Within r2SCAN+rVV10//rev-vdW-DF2, the reaction H2O2* → OOH* + H* on Mo(110) precovered with 8.9 Cl per nm² (1.12 nm² cell) (remark: the same calculation in rev-vdW-DF2 missed its lab check on clean surfaces' barriers; only an estimate, as no saddle converged; a reactant or product has no intact minimum) is found to have an energy of the transition state relative to the gas-phase reactant of 0.66 eV.

The band of the symmetric C-H stretch of CH3 bonded to N (mixed with the C-H stretch of CH3 bonded to N; 6 modes per cell) at the reacting site after the step Hf-O-H* + Hf(NMe2)4 → Hf-O-Hf(NMe2)3* + HNMe2 (earlier: HfCl4 binds at O-H and loses Cl as HCl, then H2O replaces the grafted group's Cl with OH, releasing HCl (three times)) on α-cristobalite SiO$_2$(101) slab bearing 4.9 single silanols (≡Si-OH) per square nanometer of surface (1.6 nm² cell) was studied in r2SCAN+rVV10 (remark: such values missed their lab check in r2SCAN+rVV10; the product may have lower forms), where its harmonic wavenumber (intensity-weighted mean) equals 2936 cm-1, its anharmonic wavenumber (Morse estimate) equals 2806 cm-1 and its harmonic wavenumber with D in place of H equals 2110 cm-1.

Within G0W0@ωB97X-D3(BJ)//ωB97X-D3(BJ), gaseous ZnF(acac) (name: (acetylacetonato)fluorozinc) is found to have a binding energy of occupied level 1 (counted from the highest, with levels of like energy grouped) of 9.4 eV.

Within ωB97M-V//ωB97X-D3(BJ), gaseous LaCl2(NHtBu) (name: (tert-butylamido)dichlorolanthanum) is found to have a N 2p share of the orbital emptied by vertical ionization of 74 %, a La 5d share of the orbital emptied by vertical ionization of 10 %, a C 2p share of the orbital emptied by vertical ionization of 9 % and a root-mean-square radius of the orbital emptied by vertical ionization of 1.5 Å.

Within hybrid DFT (HSE06), a vacancy–H defect pair ($\mathrm{V_{In}}$–$\mathrm{H_{i}}$) in InGaZnO$_4$ (P2/m, no. 10) (with its cations ordered, on the In site with 6 O neighbours at a mean 2.19 Å, net spin 2 μB at charge +2 and 1 μB at charge +1) (remark: the same atoms are lower as another defect; such energies were too low in their lab check) is found to have a vertical emission energy if radiative (electron capture at charge +2) of 0.21 eV and a vertical photoionization energy (hole release from charge +2) of 2.81 eV.

A substitutional Ta impurity at the Mg site ($\mathrm{Ta_{Mg}}$) in ordered Mg$_{0.5}$Zn$_{0.5}$O (Pmc2$_1$, no. 26) (an ordered alloy) was studied in r2SCAN with HSE06 band edges (remark: a further charge may be stable), where its highest stable charge equals 3 e and its lowest stable charge equals 2 e.

the gas-phase formation of TaH$_4$Br and HBr from TaH$_3$Br$_2$ and H$_2$ by protonolysis was studied in CCSD(T)//ωB97X-D3(BJ) (remark: the same calculation in ωB97M-V missed its lab check on transition metals' reaction enthalpies), where its reaction enthalpy at 298 K equals 204.7 kJ/mol.

Within harmonic transition-state theory on r2SCAN+rVV10//rev-vdW-DF2, the reaction Rh(EtCp)(CO)2* + O* → Rh(CO)2* + cyclo[C(CH2CH3)(O)CHCHCHCH]* on Rh(111) (remark: the same calculation in rev-vdW-DF2 missed its lab check on barriers; a ligand is bound by another atom than usual; the saddle is only one stage's, and another may be higher; DFT didn't follow the whole path; the slab's lower magnetic state isn't used) is found to have a log10 of the backward rate constant in s⁻¹ (300 °C, per site at unit coverages) of 0.1.

Within r2SCAN+rVV10, the reaction O(g) → O(surface) on Ge(100)-(2×1):Cl (one Cl per dimer atom) with 12.5 O per nm² adsorbed (1.28 nm² cell) (remark: this method missed its lab check on metals; a rebuilt layer, which a real surface needn't reach) is found to have a mean reaction energy (from zero up to this coverage) of -5.40 eV.

Interstitial H (charge -1; 0.1 Å into the amorphous Si4O5N2 from the interface; nearest its centre are H at 0.0 Å, Si at 1.5 Å and O at 2.4 Å) in a stack of Si4O5N2 on Si(001) was studied in PBEsol on HSE06 geometries (remark: atoms' shifts narrowly missed their lab check; one small model of the interface), where its initial-state Si 2p binding-energy shift caused by the defect (one atom 1.5 Å from the defect's centre) equals -1.25 eV, its initial-state O 1s binding-energy shift caused by the defect (one atom 2.4 Å from the defect's centre, the lower in value of 2 sorts there) equals -0.97 eV, its initial-state O 1s binding-energy shift caused by the defect (one atom 2.4 Å from the defect's centre, the higher in value of 2 sorts there) equals -0.63 eV, its initial-state N 1s binding-energy shift caused by the defect (one atom 2.5 Å from the defect's centre) equals -0.57 eV, its initial-state Si 2p binding-energy shift caused by the defect (one atom 2.9 Å from the defect's centre) equals -0.73 eV and its initial-state Si 2p binding-energy shift caused by the defect (one atom 3.0 Å from the defect's centre) equals -0.26 eV.

Within DFT (r2SCAN), the (0001) surface plane of Ti$_5$Si$_3$ (P6$_3$/mcm, no. 193) (Mn5Si3-type structure, 15.3 Å slab, relaxed in the 1×1 cell, cut between atomic planes 1.28 Å apart, with Ti outermost on one side and Ti and Si on the other, on the side cut with Ti outermost, for the Ti atom 1.42 Å below the outermost atom) (remark: r2SCAN probably overstates the clean faces' magnetism) is found to have an outward displacement from the bulk site of -0.14 Å, a lateral displacement from the bulk site of 0.01 Å, a Bader charge of 1.02 e, a shortest Ti-Si distance of 2.565 Å and an atomic magnetic moment of 0.61 μB.

Interstitial Sb ($\mathrm{Sb_{i}}$) diffusion in TaSi$_2$ (P6$_2$22, no. 180) was studied in RPBE on r2SCAN geometries (remark: not checked against measurements), where its migration barrier (along [001]) equals 2.32 eV, its migration barrier (in all three dimensions) equals 2.81 eV and its solution energy at the highest saddle (against bulk Sb) equals 8.04 eV.

Within PBEsol on r2SCAN geometries, Zn on Ru's site in amorphous Ru80P20 (mean over sites) (remark: not checked against measurements; a learned potential made the glass) is found to have a substitution energy (against bulk Zn and bulk Ru) of -0.12 eV.

the aqueous oxidation of the Si-Si bond of Si(SiH3)3-SiH3 (a cluster model of silicon) by H2O2 with HF (3 further explicit waters, etchant at 1 mol/L, its parts already together, multistep oxidation) was studied in ωB97M-V/SMD//B3LYP-D4 (remark: this method missed its lab check), where its electronic energy of the reactant complex relative to the separated reactants equals -18.3 kJ/mol, its electronic energy of the first transition state relative to the separated reactants (Si-F forms and 2 H transfers) equals 27.6 kJ/mol, its electronic energy of the first intermediate relative to the separated reactants (with the bond whole) equals 18.0 kJ/mol, its electronic energy of the second transition state relative to the separated reactants (Si-Si breaks) equals 27.6 kJ/mol, its electronic energy of the second intermediate relative to the separated reactants (with the bond broken and nothing in its place) equals 12.9 kJ/mol and its electronic energy of the third transition state relative to the separated reactants (Si-O forms, O-O breaks and H transfer) equals 68.8 kJ/mol.

A Cl–Mg defect pair ($\mathrm{Cl_{O}}$–$\mathrm{Mg_{Zr}}$) in monoclinic ZrO$_2$ (charge -2, spin 1/2, on the O site with 3 Zr at a mean 2.09 Å, about C1 symmetry, nucleus: Zr with 7 O at 2.03 to 2.28 Å, 3.98 Å from the atom with the most spin) was studied in r2SCAN on HSE06 geometries (remark: hardly checked against measurements for such a metal; much of the isotropic part may be the PAW potential's error; the isotropic part is numerically unsure by about 3 MHz; the orbital term is left out, and may be large; the isotropic part lacks core polarization; in a test radical the isotropic part was over 25% off the all-electron value), where its isotropic ⁹¹Zr hyperfine coupling a equals 5.68 MHz.

Sc on Ga's site next to a vacancy of N in wurtzite GaN (P63mc) (charge -1, spin 1, about Cs symmetry, nucleus: Sc with 3 N at 2.11 to 2.13 Å, part of the defect and with the most spin) was studied in r2SCAN on HSE06 geometries (remark: transition-metal guests' couplings missed their lab check; the ground state is unsure; the orbital term is left out, and may be large), where its isotropic ⁴⁵Sc hyperfine coupling a equals 29.5 MHz and its axial ⁴⁵Sc hyperfine coupling b (A∥ = a + 2b) equals -4.74 MHz.

adsorbed CH$_4$ on Sc–Si-terminated ScSi(010) (lattice constants ordered c < a < b) was studied in r2SCAN+rVV10//rev-vdW-DF2 (remark: the same calculation in rev-vdW-DF2 missed its lab check), where its adsorption energy (negative if bound) equals -0.29 eV.

Within r2SCAN with semicore states, an O atom (bonded to 2 In and 1 Zn at 1.88 to 2.16 Å) in amorphous In-Ga-Zn oxide (In:Ga:Zn = 2:3:1) (defect-free, quenched sample 5) (remark: such values missed their lab check; a learned potential made the glass) is found to have a quadrupole coupling C_Q of ¹⁷O of 2.68 MHz.

the transition state for diffusion of H into the Al-terminated γ-TiAl(110) surface (indices of the four-atom cell, the most weakly bound atom of an adsorbed layer of 10.2 H atoms/nm² (7 per cell), with the others left on the surface, between its most stable site on the surface and that up to 2.15 Å deep) was studied in rev-vdW-DF2 (remark: rough, as the saddle is mainly a motion of other atoms), where its vibrational frequency of H in the fixed host (lower of two modes across the path) equals 1357 cm⁻¹ and its vibrational frequency of H in the fixed host (higher of two modes across the path) equals 1510 cm⁻¹.

a 4-layer stack of GaSe in AbbA BaaB AccA CaaC stacking (sites lettered from the bottom, anions in capitals) was studied in DFT (LDA) (remark: not checked against measurements), where its valence band maximum relative to the vacuum above equals -5.357 eV and its conduction band minimum relative to the vacuum above equals -4.149 eV.

A Ta atom (in C8H24N4Ta; bonded to 4 N, and to O of the surface) of the adsorbed product of the step O-H* + Ta(NMe2)5 → O-Ta(NMe2)4* + HNMe2 on hydroxylated cubic bixbyite In$_2$O$_3$(111) (3.4 bridging OH/nm²) (coverage 0.56 per nm²) was studied in r2SCAN ΔSCF on r2SCAN+rVV10 geometries (remark: not checked against measurements; the product may have lower forms; less sure for a transition metal in a compound), where its core-level Ta 4f7/2 binding-energy shift (relative to Ta bonded to 5 N in gaseous Ta(NMe2)5) equals -0.01 eV, its initial-state part of the Ta 4f7/2 shift (relative to Ta bonded to 5 N in gaseous Ta(NMe2)5) equals 0.62 eV and its final-state (screening) part of the Ta 4f7/2 shift (relative to Ta bonded to 5 N in gaseous Ta(NMe2)5) equals -0.63 eV.

An Al–W defect pair ($\mathrm{Al_{Zr}}$–$\mathrm{W_{Hf}}$) in ordered Hf$_{0.5}$Zr$_{0.5}$O$_2$ (Pc, no. 7) (polar orthorhombic phase, Hf and Zr in alternate (001) planes, charge -3, spin 1, about C1 symmetry, nucleus: Zr with 7 O at 2.06 to 2.45 Å and 1 W at 2.77 Å, 2.77 Å from the atom with the most spin) was studied in DD-PBE0 on HSE06 geometries (remark: hardly checked against measurements for such a metal; the isotropic part is numerically unsure by about 3 MHz; the isotropic part lacks core polarization), where its isotropic ⁹¹Zr hyperfine coupling a equals 4.06 MHz.

The band of the umbrella of CH3 bonded to Ru (one mode per cell) at the reacting site after the step Pt(MeCp)Me3 → Pt(MeCp)Me2* + Me* on Ru(0001) + 1/4 ML O (hcp hollows, 2×2) (1.0 nm² cell) was studied in DFT (PBEsol) (remark: such values missed their lab check in r2SCAN+rVV10; the product may have lower forms), where its harmonic wavenumber equals 1098 cm-1.

An O atom (bonded to 3 Ga; 3.28 Å from the defect) at interstitial H (charge -1; as a hydroxyl; nearest metals Ga at 2.4 Å, Ga at 2.4 Å, In at 2.8 Å, Ga at 2.9 Å and Ga at 3.0 Å) in amorphous 1:2:1 indium-gallium-zinc oxide was studied in DFT (r2SCAN) (remark: such values missed their lab check; a learned potential made the glass; it may ionize in a larger cell; metals trap two of the electrons, and in HSE06 such forms are almost never as stable as charge +1; includes a lasting rearrangement of the glass), where its quadrupole coupling C_Q of ¹⁷O equals 5.50 MHz and its field-gradient asymmetry η equals 0.72.

Nb_2/F-TiN(111) (full F layer on the next N sites) (lowest form found, including any reaction with the surface) was studied in r2SCAN+rVV10 (remark: this method missed its lab check; it reacts with the surface, and a lower structure may well be missing; an idealized termination), where its binding energy per atom against isolated adatoms (positive if bound) equals 1.26 eV, its energy per atom relative to the bulk metal equals 2.90 eV and its binding energy per atom against free atoms (positive if bound) equals 3.86 eV.

the reaction Ru(dmbd)(CO)3* → Ru(CH3C(CH2)C(CH2)CH2)(CO)3* + H* on Al-terminated RuAl(100) precovered with 14.9 Al per nm² (1.61 nm² cell, dmbd: 2,3-dimethylbutadiene) was studied in harmonic transition-state theory on r2SCAN+rVV10//rev-vdW-DF2 (remark: the same calculation in rev-vdW-DF2 missed its lab check on clean surfaces' barriers; the barrier may be far too high, as the path may not begin at the reactant's lowest pose; the layer is metastable; DFT didn't follow the whole path; may be too fast, as any rise to the separated fragments isn't counted), where its log10 of the reaction probability per collision from the gas (300 °C) equals 0.0.

Within r2SCAN on r2SCAN+rVV10 geometries, a surface Al atom (bonded to 5 O; 2.4 Å below the adsorbate-free surface's top heavy atom; one of 2 alike) beside intact adsorbed pyridine on clean amorphous Al$_2$O$_3$ (coverage 0.90 per nm²) (remark: one small patch, and a learned potential made the glass; a bond of the surface opens) is found to have a Bader charge of Al (ground state) of 2.49 e and a Bader charge of Al (with the core hole, counting its charge) of 2.95 e.

Within HSE06-D3(BJ)//r2SCAN+rVV10, the etch step (*N)2(*NH)SiF + HCl(g) → (*N)(*NH)SiClF + *NH (HCl breaking the Si-N back bond (to *N)) on amorphous Si$_3$N$_4$ functionalized with NH$_2$ (4.3/nm²) and NH (4.3/nm²) (at the Si that starts bonded to F at 1.61, N at 1.70, N at 1.78 and N at 1.82 Å, whose 1.78 Å bond breaks, 1.16 nm² cell) (remark: not checked against measurements; a proton is already shared or passed in the adsorbed state; one patch of a glass that a learned potential made; one site of one small amorphous model; the surface is metastable, as it has a lower form) is found to have an adsorption energy before reaction (negative if bound) of -1.17 eV.

Within hybrid DFT (HSE06), O_i in a-In-Ga-Zn-O (In:Ga:Zn = 2:1:2) (at a site where it rests at charge 0 as a peroxide ion, with O bonded to Zn at 2.10 Å, In at 2.20 Å, In at 2.23 Å, and O bonded to In at 2.30 Å, In at 2.41 Å, In at 2.44 Å) (remark: a learned potential made the glass; not checked against measurements, and a related check on crystals missed; a single hole may be bound too weakly; one site in one model) is found to have a transition level below conduction band (0/-1) of 0.34 eV, a transition level below conduction band (-1/-2) of 1.49 eV, a transition level above valence band (0/-1) of 2.06 eV and a transition level above valence band (-1/-2) of 0.91 eV.

Within r2SCAN+rVV10 on rev-vdW-DF2 geometries, an ordered monolayer of the phosphonic acid C2H7O3P (R-PO(OH)2 → RPO3H* + ½ H2, R = ethyl) on clean gold (111) surface (4.58 molecules per nm², 1 per cell) (remark: this kind of calculation missed its lab check; such changes were mostly too negative; without the herringbone reconstruction) is found to have a change in work function on coating of -1.05 eV.

Within HSE06 ΔSCF on r2SCAN+rVV10 geometries, an O atom (bonded to O and 2 Hf of the surface) of adsorbed atomic O on hydroxylated ($\bar{1}$11) surface of monoclinic HfO$_2$ (2.3 terminal OH/nm², 2.3 bridging OH/nm², 2.3 H$_2$O/nm²) (coverage 0.76 per nm²) (remark: its lab check passed, but had no case like this; less sure, as electrons probably drifted into a level that the hole pulls down) is found to have a core-level O 1s binding energy (from the vacuum level of the adsorbate-free surface, calibrated to one measured line) of 537.18 eV and a core-level O 1s binding-energy shift (relative to the substrate's own line) of 2.46 eV.

Ni (Fm$\bar{3}$m, no. 225) was studied in r2SCAN on rescaled PBEsol geometries (remark: not checked against measurements), where its bulk ballistic conductance per area at 300 K (along [001]) equals 1.68 ×10¹⁵ S/m².